Formula & Symmetry & Functional & Result \\
\hline
Ba$_{2}$BiNpO$_{6}$ & #12 & r²SCAN & Np-projected spin moment magnitude from a calculation with spin-orbit coupling 1.71 Bohr magnetons \\
Co$_{9}$HfMg$_{2}$ & #166 & r²SCAN & Hf-projected spin moment magnitude from a calculation with spin-orbit coupling 0.37 Bohr magnetons; total m$_{s}$ (with SOC) 13.80 μB per formula unit \\
BiLa$_{2}$SbSc$_{2}$ & #107 & r2SCAN+rVV10 & La-projected spin moment magnitude from a calculation with spin-orbit coupling 0.33 Bohr magnetons; Sc-projected spin moment magnitude from a calculation with spin-orbit coupling 0.67 Bohr magnetons; total m$_{s}$ (with SOC) 3.59 μB per formula unit \\
CsMo$_{2}$O$_{8}$Pu & #164 & r2SCAN+U & Pu-projected spin moment magnitude from a calculation with spin-orbit coupling 4.21 Bohr magnetons; total m$_{s}$ (with SOC) 4.85 μB per formula unit \\
FeTa$_{6}$W & #139 & r²SCAN & Fe-projected spin moment magnitude from a calculation with spin-orbit coupling 1.79 Bohr magnetons \\
CoNbPtRh & #47 & r²SCAN & Co-projected spin moment magnitude from a calculation with spin-orbit coupling 1.64 Bohr magnetons \\
CsNpS$_{4}$Ti & #2 & r2SCAN+rVV10 & Np-projected spin moment magnitude from a calculation with spin-orbit coupling 3.46 Bohr magnetons \\
KFePuSe3 & P21/m & r2SCAN+rVV10 & Fe-projected spin moment magnitude from a calculation with spin-orbit coupling 3.29 Bohr magnetons; Pu-projected spin moment magnitude from a calculation with spin-orbit coupling 4.54 Bohr magnetons \\
CFe$_{2}$Si$_{2}$Th$_{2}$ & #12 & r²SCAN & Fe-projected spin moment magnitude from a calculation with spin-orbit coupling 1.63 Bohr magnetons \\
monoclinic Y2CeI6 & C2/m & r2SCAN+rVV10 & Ce-projected spin moment magnitude from a calculation with spin-orbit coupling 1.56 Bohr magnetons; Y-projected spin moment magnitude from a calculation with spin-orbit coupling 0.34 Bohr magnetons \\
PuTeBr & Cmcm & r2SCAN+rVV10 & Pu-projected spin moment magnitude from a calculation with spin-orbit coupling 4.63 Bohr magnetons \\
Fe$_{6}$Ni$_{5}$Pt & #65 & r²SCAN & Fe-projected spin moment magnitude from a calculation with spin-orbit coupling 2.99 Bohr magnetons; Ni-projected spin moment magnitude from a calculation with spin-orbit coupling 0.78 Bohr magnetons; Pt-projected spin moment magnitude from a calculation with spin-orbit coupling 0.36 Bohr magnetons; total m$_{s}$ (with SOC) 21.11 μB per formula unit \\